Computed values

Al₅As₃Sb₂ (R3m), (112̄0) slab, t_film = 6.2 Å; r²SCAN; calculated smallest direct gap 0.440 eV
Ni₆Pd₆Fe₂CoMn (I4mm); LAK (remark: doubtful: it includes the strain energy of another functional's geometry); energy of mixing from MnFePd3Ni3 and CoFePd3Ni3 in the P4mm structure -15.82 meV/atom
Hg₂CdS₃ (Cc), (010) slab, t_film = 6.2 Å; HLE16; ionization potential 7.18 eV
InAl₅Rb₄ (Imm2); GGA-PBEsol; density of states within about 0.4 eV of the Fermi level 0.174 states/eV per atom
2H-WSe₂, W-site Ir (Ir(W)), 1 in every 8 substituted; r2SCAN+rVV10; substitution energy 3.02 eV
V4InC2Sb (P-6m2), (11-20) surface, 7.7 Å film; r²SCAN; density of states within about 0.2 eV of the Fermi level 0.719 states/eV per atom
AlZnAsS (R3m), (112̄0) slab, t_film = 3.9 Å; GGA-PBEsol; electron affinity 3.32 eV
PtBa₂As₂ (C2/m), As-site Te (Te(As)) (3-fold site), 1 in every 12 substituted; r²SCAN; density of states within about 0.4 eV of the Fermi level 0.372 states/eV per atom
CuZr₄Sc (P4/mmm), (110) slab, t_film = 8.9 Å; vdW-DF3-opt1; density of states within about 0.2 eV of the Fermi level 1.477 states/eV per atom
Ga₅NiSc₆ (Cmmm), (010) slab, t_film = 13.9 Å; r²SCAN (remark: doubtful: the result may have an error that comes from the set-up or the analysis); work function 3.83 eV
Ni₄Pt₃ (R3̄m); r2SCAN-L; density of states within about 0.4 eV of the Fermi level 1.239 states/eV per atom; spin polarisation near the Fermi level -48.11 %; largest spin moment on one atom 0.787 μB
BiSbSe₄ (P1̄); r2SCAN+D3(BJ); mean distance from Bi to its 5 nearest neighbours 2.898 Å
Cu₂CoSc₃ (Cmmm), (010) slab, t_film = 6.7 Å; SevenNet-0 (machine-learned potential); surface energy 1.08 J/m2
MnPt9Sn2 (P4/mmm), neutral Sn vacancy, 24-atom cell; r²SCAN; density of states within about 0.4 eV of the Fermi level 0.711 states/eV per atom; spin polarisation near the Fermi level 10.51 %; net spin moment of the cell 9.948 μB; largest spin moment on one atom 4.276 μB
Al₅As₂Sb₃ (Cm), (010) slab, t_film = 8.4 Å; GGA-PBEsol; ionization potential 5.05 eV
Th₂S₂SeH₂ (R3̄m), 2D slab, 2-layer-thick film; HSEsol; calculated smallest direct gap 3.688 eV; hole mass (harmonic mean over directions) 1.075 m_e
BiCa (P6₃/mmc), (101̄0) slab, t_film = 16.8 Å; HSE (remark: doubtful: it includes the strain energy of another functional's geometry); surface energy 0.47 J/m2
AgBa₂O₃ (Immm), O-site N (N(O)) (next to 2 Ag), 1 in every 15 substituted; MACE-MPA-0 (machine-learned potential); substitution energy 4.15 eV
KZrTe2 (R3m); optB88-vdW (remark: doubtful: it includes the strain energy of another functional's geometry); formation energy -1.03 eV/atom
InTe (Fm-3m), Sn substituting for In, 1 in 16; MS-B86bl; density of states within about 0.4 eV of the Fermi level 0.439 states/eV per atom
Cu₂Ti₃ (I4/mmm), (110) slab, t_film = 8.7 Å; r²SCAN; surface energy 1.83 J/m2
PdF₃ (R3̄c), neutral vacant Pd site (Va(Pd)), supercell of 32 atoms; GGA-PBEsol; density of states within about 0.4 eV of the Fermi level 0.822 states/eV per atom
Au₅Cu₃ (Amm2); r²SCAN (remark: doubtful); energy of mixing from Cu and Au in the P63/mmc structure -24.53 meV/atom
GaB2P2Sb (P3m1), (11-20) surface, 7.2 Å film; LDA; electron affinity 4.84 eV
Al₄Mg₂Sr₃ (C2/m), (010) slab, t_film = 4.8 Å; r²SCAN; work function 2.42 eV
Hg₃BeTe₂S₂ (Amm2); GGA-PBEsol; volume 26.5 Å³/atom
Zn₃STe₂ (P6₃mc), neutral H interstitial (Hᵢ), supercell of 36 atoms; HSE; largest shift of a host atom 0.552 Å
BaZn, (110) film, about 11 Å thick; optB88-vdW; density of states within about 0.2 eV of the Fermi level 0.738 states/eV per atom
Co₂Fe₃Mn₂ (C2/m); r²SCAN; lattice constant a 16.96 Å; lattice constant b 4.039 Å; lattice constant c 2.530 Å; density 7.647 g/cm³; mean distance to the nearest neighbour 2.451 Å; β of the conventional cell 97.80 °
PtPdSb₂ (P3̄m1), (101̄0) slab, t_film = 7.1 Å; r²SCAN; surface energy 0.73 J/m2
delafossite YCuO2 (R-3m), P substituting for O, 1 in 26; r²SCAN; substitution energy 6.06 eV
Ti₂GeSi₃ (Pmm2), (110) slab, t_film = 9.0 Å; GGA-PBEsol (remark: doubtful); density of states within about 0.2 eV of the Fermi level 0.642 states/eV per atom